Calculated properties

Calculations on (dimethylamino)trimethylsilane adsorbed on non-crystalline SiO2 with an areal fluorine density of 4.1 atoms nm⁻² (1.45 nm² surface unit cell, gas-phase pressure of 10 Pa) with transition-state theory on optB88-vdW//r2SCAN+rVV10 (remark: not checked against measurements; one patch of a glass that a learned potential made; the slab has a lower form) yield a log10 of the equilibrium fractional coverage by the intact molecule, ignoring reactions (250 °C) of -6.1.